Q: What does r2SCAN+rVV10 give for the trigonal BiPO4 (10-10)/trigonal SrMg2Sb2 (10-11) interface?
A: The shortest distance across is 1.95 Å.

Task: estimate the r2SCAN+rVV10 result for the cubic Ta (110)/tetragonal AlGaAs2 (100) [zincblende (110)] interface.
Answer: shortest distance across 2.48 Å and interface dipole 0.674 eV

Task: estimate the r2SCAN+rVV10 result for the hexagonal Zn (0001)/cubic Na2S (110) interface, coincidence cell 2.
Answer: shortest distance across 2.41 Å and interface dipole 1.37 eV

Task: estimate the r2SCAN+rVV10 result for the cubic K (110)/cubic Cs2GeF6 (110) interface.
Answer: shortest distance across 2.77 Å and interface dipole 0.858 eV

Task: estimate the r2SCAN+rVV10 result for the orthorhombic Ag3Sn (100)/orthorhombic CsO (011) interface.
Answer: shortest distance across 3.71 Å and interface dipole 2.83 eV

Task: estimate the r2SCAN+rVV10 result for the cubic NdZn (110)/tetragonal Zr3GeO8 (001) interface, coincidence cell 2.
Answer: shortest distance across 2.36 Å and interface dipole -0.266 eV

Q: What does r2SCAN+rVV10 give for the cubic ZrN (100)/cubic RbCaF3 (110) interface, coincidence cell 4?
A: The shortest distance across is 2.15 Å and the interface dipole is 0.491 eV.

Task: estimate the r2SCAN+rVV10 result for Fm-3m Pt(100) on R-3m LiCoO2(10-14), fit 2.
Answer: shortest distance across 2.11 Å and interface dipole 1.73 eV

Task: estimate the r2SCAN+rVV10 result for the cubic Mo (110)/tetragonal MgF2 (100) interface.
Answer: shortest distance across 2.25 Å and interface dipole -0.104 eV

Q: What does r2SCAN+rVV10 give for the orthorhombic Zr3AlN (021)/triclinic Mg2V2O7 (001) interface?
A: The shortest distance across is 1.84 Å and the interface dipole is -0.254 eV.

Task: estimate the r2SCAN+rVV10 result for the cubic YRh2 (110)/monoclinic InTaO4 (110) interface.
Answer: shortest distance across 2.17 Å and interface dipole 0.0823 eV

Task: estimate the r2SCAN+rVV10 result for Fm-3m TaN(100) on Amm2 BaTiO3(100).
Answer: shortest distance across 2.04 Å and interface dipole -1.17 eV

Task: estimate the r2SCAN+rVV10 result for the tetragonal MoSi2 (001)/monoclinic In2Si2O7 (110) interface, coincidence cell 2.
Answer: shortest distance across 1.71 Å and interface dipole 0.316 eV

Q: What does r2SCAN+rVV10 give for the cubic MgPd (100)/orthorhombic Cu2CdGeS4 (010) interface?
A: The shortest distance across is 2.40 Å and the interface dipole is -0.0947 eV.

Task: estimate the r2SCAN+rVV10 result for the tetragonal Hf3Ge2 (110)/orthorhombic CsS (101) interface.
Answer: shortest distance across 2.61 Å and interface dipole 3.26 eV

Q: What does r2SCAN+rVV10 give for the cubic Ag (110)/orthorhombic Ag2O3 (010) interface?
A: The shortest distance across is 2.05 Å and the interface dipole is -2.15 eV.

Q: What does r2SCAN+rVV10 give for the hexagonal Co (0001)/hexagonal WS2 (0001) interface?
A: The shortest distance across is 2.19 Å and the interface dipole is 0.638 eV.

Q: What does r2SCAN+rVV10 give for the cubic FeNi3 (111)/rhombohedral ZnTiO3 (0001) interface?
A: The shortest distance across is 2.28 Å and the interface dipole is 0.717 eV.

Task: estimate the r2SCAN+rVV10 result for the cubic ThSe (100)/cubic Dy2O3 (110) interface.
Answer: shortest distance across 2.22 Å and interface dipole 1.25 eV

Q: What does r2SCAN+rVV10 give for the orthorhombic FeAl3Si2 (001)/tetragonal GeO2 (100) interface, coincidence cell 2?
A: The shortest distance across is 1.78 Å and the interface dipole is -1.17 eV.

Task: estimate the r2SCAN+rVV10 result for Pbcn W2C(101) on P-1 Fe3Al2Si3(001).
Answer: shortest distance across 2.14 Å and interface dipole -0.299 eV

Q: What does r2SCAN+rVV10 give for P63/mmc WB2(0001) on C2/c LuNbO4(110)?
A: The shortest distance across is 2.12 Å and the interface dipole is 2.43 eV.

Task: estimate the r2SCAN+rVV10 result for the hexagonal Ti2InN (0001)/cubic Si (100) interface.
Answer: shortest distance across 2.49 Å and interface dipole 0.248 eV

Task: estimate the r2SCAN+rVV10 result for the hexagonal MnBi (10-10)/cubic RbI (110) interface.
Answer: shortest distance across 2.94 Å and interface dipole 1.60 eV

Q: What does r2SCAN+rVV10 give for the cubic TmIn3 (111)/rhombohedral NiBr2 (0001) interface?
A: The shortest distance across is 3.09 Å and the interface dipole is -0.780 eV.

Q: What does r2SCAN+rVV10 give for the cubic Pt (110)/tetragonal AgAlS2 (101) interface?
A: The shortest distance across is 2.25 Å and the interface dipole is -0.239 eV.

Q: What does r2SCAN+rVV10 give for the cubic Ta (100)/orthorhombic CaSO4 (010) interface?
A: The shortest distance across is 2.35 Å and the interface dipole is 1.06 eV.

Task: estimate the r2SCAN+rVV10 result for the tetragonal Cu2ZnSnS4 (001)/tetragonal HfO2 (001) interface, coincidence cell 2.
Answer: shortest distance across 2.00 Å

Task: estimate the r2SCAN+rVV10 result for the cubic Ta3Al2C (110)/rhombohedral RbDyS2 (0001) interface.
Answer: shortest distance across 3.31 Å and interface dipole 2.47 eV

Q: What does r2SCAN+rVV10 give for Im-3m Li(100) on Pnma Mg2SiO4(100)?
A: The shortest distance across is 1.88 Å and the interface dipole is 2.00 eV.

Task: estimate the r2SCAN+rVV10 result for I4/mmm MoSi2(110) on Cm InGa3N4(010) [wurtzite (11-20)].
Answer: shortest distance across 1.81 Å and interface dipole 0.0206 eV

Task: estimate the r2SCAN+rVV10 result for Cmcm SrSn(010) on I4/mmm Li2CN2(100), fit 2.
Answer: shortest distance across 2.67 Å and interface dipole -0.225 eV